{"formula": "tetragonal BMgN2Na", "sg": "P4/nmm", "xc": "r²SCAN", "remark": "without LO-TO splitting", "highest optical phonon frequency at Γ [cm-1]": 1852}
{"formula": "orthorhombic HgI4", "sg": "Cmcm", "xc": "r2SCAN+rVV10, for the best-conducting or the mean polarisation", "lowest plasmon energy (best-conducting or mean polarization) [eV]": 2.43}
{"formula": "tetragonal BaCuFGe", "sg": "P4/nmm", "xc": "GGA-PBEsol", "calculated bandgap energy [eV]": 0.00}
{"formula": "orthorhombic cesium molybdenyl iodate (CsMoO3(IO3))", "sg": "Pna2_1", "xc": "r²SCAN", "average volume per atom [Å³ per atom]": 17.2}
{"formula": "trigonal Al2Mg3N4", "sg": "P-3m1", "xc": "r²SCAN", "calculated smallest direct gap [eV]": 2.23}
{"formula": "orthorhombic Ge23Si4", "sg": "Imma", "xc": "r2SCAN+rVV10", "calculated bandgap energy [eV]": 0.08}
{"formula": "monoclinic ordered Sr0.5Ca0.5TeO3", "sg": "P2_1/m", "xc": "r2SCAN, averaged at 300 K", "avg. m_h* [m_0]": 1.58}
{"formula": "antifluorite rubidium oxide", "xc": "HSE", "calculated bandgap energy [eV]": 2.76}
{"formula": "Sr2Tl3Pb3", "sg": "P-6m2", "xc": "GGA-PBEsol", "mass per unit volume [g/cm³]": 9.83, "electronic density of states at the Fermi level N(E_F) [per eV per atom]": 0.40}
{"formula": "LaLuMg2", "sg": "Fm-3m", "xc": "r²SCAN", "calculated bandgap energy [eV]": 0.00}
{"formula": "orthorhombic BiC2LiO6", "sg": "Pmn2_1", "xc": "DD-r2SCANH with spin-orbit coupling", "DD-r2SCANH minimum direct gap minus fundamental gap [eV]": 0.00}
{"formula": "YNbO4", "sg": "I41/amd", "xc": "r²SCAN", "static dielectric constant": 12.6}
{"formula": "hexagonal GaNaOSe", "sg": "P6_3/m", "xc": "r²SCAN", "formation energy from the elements [eV per atom]": -1.54}
{"formula": "monoclinic AgAu2RbTe2", "sg": "C2/m", "xc": "r²SCAN", "high-frequency relative permittivity": 6.50}
{"formula": "TaSbO4", "sg": "Pna21", "xc": "r2SCAN+rVV10, at 0 K, by one route", "spontaneous polarization P_s [μC/cm²]": 33.0}
{"formula": "orthorhombic Bi2O4Zn", "sg": "I222", "xc": "HSE", "calculated bandgap energy [eV]": 3.36}
{"formula": "orthorhombic As2K2Si", "sg": "Ibam", "xc": "r2SCAN+rVV10", "mass per unit volume [g/cm³]": 2.94, "E_hull (compound itself excluded from the hull) [meV/atom]": -87, "atomization energy per atom [eV per atom]": 3.14}
{"formula": "hexagonal Os3Re", "sg": "P6_3/mmc", "xc": "r²SCAN", "average volume per atom [Å³ per atom]": 14.2}
{"formula": "rhombohedral La4N2O2Se", "sg": "R3m", "xc": "r²SCAN", "pressure coefficient of the highest zone-center phonon frequency [cm⁻¹ per GPa]": 3.56, "mode Grüneisen parameter of the highest-frequency zone-center phonon": 0.80, "Raman pressure coefficient ∂ω/∂p (highest-frequency Raman line) [cm⁻¹ per GPa]": 3.56, "γ_min for Γ-point modes with ω > 50 cm⁻¹": 0.74, "bulk modulus K under hydrostatic loading [GPa]": 105, "highest zone-centre vibrational wavenumber excluding the longitudinal-optical (LO) shift [cm-1]": 469}
{"formula": "triclinic Na6Nb3O28P6Sb", "sg": "P1", "xc": "BEEF-vdW", "average volume per atom [Å³ per atom]": 13.3}
{"formula": "Mg2Ga2O5", "sg": "P21", "xc": "DD-r2SCANH with spin-orbit coupling", "DD-r2SCANH minimum direct gap minus fundamental gap [eV]": 0.08}
{"formula": "monoclinic CsFO3W", "sg": "Cm", "xc": "r²SCAN", "calculated bandgap energy [eV]": 2.29}
{"formula": "monoclinic BIrLuNi", "sg": "C2", "xc": "GGA-PBE", "transport spin polarisation P_t (negative for minority spin) [%]": 0.0}
{"formula": "ScInS3", "sg": "R-3", "xc": "r2SCAN+rVV10", "formation energy from the elements [eV per atom]": -1.46}
{"formula": "hexagonal CuS3Se3Sn2Tl3", "sg": "P6_3", "xc": "r²SCAN", "mass per unit volume [g/cm³]": 6.88, "atomization energy per atom [eV per atom]": 3.18}
{"formula": "Sc5Mo4Ru6", "sg": "I4/mmm", "xc": "GGA-PBEsol", "mass per unit volume [g/cm³]": 8.62, "electronic density of states at the Fermi level N(E_F) [per eV per atom]": 0.73}
{"formula": "tetragonal Bi2ILaO4", "sg": "P4/mmm", "xc": "r2SCAN+rVV10", "orientation-averaged dn/dp [10⁻³ per GPa]": 9.77, "highest photoelastic stress coefficient [per TPa]": 22.67, "maximum M_2 (longitudinal acoustic mode) [10⁻¹⁵ s³/kg]": 27.03, "maximum n⁷p²/(ρv) for Brillouin scattering [10⁻⁹ m² s/kg]": 696}
{"formula": "Na2CaTeBr2", "sg": "I4/mmm", "xc": "r2SCAN+rVV10", "formation energy from the elements [eV per atom]": -1.80}
{"formula": "monoclinic N19Si15", "sg": "C2/m", "xc": "r²SCAN", "electron density-of-states effective mass [m_0]": 1.87, "lightest principal electron mass [m_0]": 0.85, "vertical energy gap from the conduction band edge to the next band up [eV]": 0.25, "hole density-of-states effective mass [m_0]": 2.15, "lowest hole effective mass in any crystal direction [m_0]": 0.44, "separation ΔE between the top valence band and the next lower band at the hole band edge [eV]": 0.71}
{"formula": "BaCuInSe3", "sg": "Cmcm", "xc": "r²SCAN", "electron effective mass m* [m_0]": 0.16}
{"formula": "tetragonal Hg2KTl2", "sg": "I4/mmm", "xc": "r²SCAN", "calculated bandgap energy [eV]": 0.00}
{"formula": "trigonal Bi2Li3Y", "sg": "P-3m1", "xc": "r2SCAN+rVV10", "formation energy from the elements [eV per atom]": -0.81}